First-principles data

At the DFT-PBEsol level, Zr3Pd4 (R-3) (r2SCAN structure) shows a resistivity–mean free path product for transport along a, constant-λ approximation of 27.2 ×10⁻¹⁶ Ω m², a (ρ₀λ)_c, constant mean free path of 15.0 ×10⁻¹⁶ Ω m² and a resistivity-mean free path product ρλ in the constant-λ approximation (from the orientationally averaged conductivity) of 21.4 ×10⁻¹⁶ Ω m².

At the r²SCAN with spin–orbit coupling level, Y3Pd2 (R-3) (r2SCAN structure) (remark: a lower, magnetic state may exist) shows a resistivity–mean free path product for transport along a, constant-λ approximation of 32.7 ×10⁻¹⁶ Ω m², a (ρ₀λ)_c, constant mean free path of 22.5 ×10⁻¹⁶ Ω m² and a resistivity-mean free path product ρλ in the constant-λ approximation (from the orientationally averaged conductivity) of 28.4 ×10⁻¹⁶ Ω m².

At the LAK level, Lu2ReC2 (Pnma) (r2SCAN structure, axes b < a < c) shows a resistivity–mean free path product for transport along a, constant-λ approximation of 23.8 ×10⁻¹⁶ Ω m², a (ρ₀λ)_b, constant mean free path of 20.5 ×10⁻¹⁶ Ω m², a (ρ₀λ)_c, constant mean free path of 32.8 ×10⁻¹⁶ Ω m² and a resistivity-mean free path product ρλ in the constant-λ approximation (from the orientationally averaged conductivity) of 24.7 ×10⁻¹⁶ Ω m².

According to r²SCAN with spin–orbit coupling, CsHg₂ (Imma) (r2SCAN-relaxed structure, a < b < c) has a resistivity–mean free path product for transport along a, constant-λ approximation of 27.2 ×10⁻¹⁶ Ω m², a (ρ₀λ)_b, constant mean free path of 35.9 ×10⁻¹⁶ Ω m², a (ρ₀λ)_c, constant mean free path of 40.2 ×10⁻¹⁶ Ω m² and a resistivity-mean free path product ρλ in the constant-λ approximation (from the orientationally averaged conductivity) of 33.5 ×10⁻¹⁶ Ω m².

According to LAK, LuNiAl2 (Cmcm) (r2SCAN structure, axes a < c < b) has a resistivity–mean free path product for transport along a, constant-λ approximation of 11.6 ×10⁻¹⁶ Ω m², a (ρ₀λ)_b, constant mean free path of 18.5 ×10⁻¹⁶ Ω m², a (ρ₀λ)_c, constant mean free path of 24.9 ×10⁻¹⁶ Ω m² and a resistivity-mean free path product ρλ in the constant-λ approximation (from the orientationally averaged conductivity) of 16.7 ×10⁻¹⁶ Ω m².

According to DFT-r2SCAN, KNi₂In₉ (P6/mmm) (at the r2SCAN equilibrium geometry) has a resistivity–mean free path product for transport along a, constant-λ approximation of 27.7 ×10⁻¹⁶ Ω m², a (ρ₀λ)_c, constant mean free path of 17.2 ×10⁻¹⁶ Ω m² and a resistivity-mean free path product ρλ in the constant-λ approximation (from the orientationally averaged conductivity) of 23.0 ×10⁻¹⁶ Ω m².

At the DFT-PBEsol level, CaPtGa (Pnma) (r2SCAN structure, axes b < a < c) shows a resistivity–mean free path product for transport along a, constant-λ approximation of 14.3 ×10⁻¹⁶ Ω m², a (ρ₀λ)_b, constant mean free path of 10.3 ×10⁻¹⁶ Ω m², a (ρ₀λ)_c, constant mean free path of 22.7 ×10⁻¹⁶ Ω m² and a resistivity-mean free path product ρλ in the constant-λ approximation (from the orientationally averaged conductivity) of 14.2 ×10⁻¹⁶ Ω m².

At the DFT-HSE06 level, La2RhSi3 (P6/mmm) (r2SCAN structure) shows a resistivity–mean free path product for transport along a, constant-λ approximation of 38.0 ×10⁻¹⁶ Ω m², a (ρ₀λ)_c, constant mean free path of 24.9 ×10⁻¹⁶ Ω m² and a resistivity-mean free path product ρλ in the constant-λ approximation (from the orientationally averaged conductivity) of 32.4 ×10⁻¹⁶ Ω m².

At the DFT-r2SCAN level, half-Heusler MgPtSb (at the r2SCAN equilibrium geometry) shows a ρλ at constant λ of 11.5 ×10⁻¹⁶ Ω m².

According to DFT-HSE06, ZrAl3-type Pd3Tl (I4/mmm) (r2SCAN structure) has a resistivity–mean free path product for transport along a, constant-λ approximation of 34.5 ×10⁻¹⁶ Ω m², a (ρ₀λ)_c, constant mean free path of 37.3 ×10⁻¹⁶ Ω m² and a resistivity-mean free path product ρλ in the constant-λ approximation (from the orientationally averaged conductivity) of 35.4 ×10⁻¹⁶ Ω m².

According to DFT-r2SCAN, MgCu2-type SrAl₂ (Fd3̄m) (at the r2SCAN equilibrium geometry) has a ρλ at constant λ of 13.3 ×10⁻¹⁶ Ω m².

At the LAK level, ZrAu₃ (Pmmn) (r²SCAN geometry, a < c < b setting) shows a resistivity–mean free path product for transport along a, constant-λ approximation of 16.9 ×10⁻¹⁶ Ω m², a (ρ₀λ)_b, constant mean free path of 9.44 ×10⁻¹⁶ Ω m², a (ρ₀λ)_c, constant mean free path of 19.8 ×10⁻¹⁶ Ω m² and a resistivity-mean free path product ρλ in the constant-λ approximation (from the orientationally averaged conductivity) of 13.9 ×10⁻¹⁶ Ω m².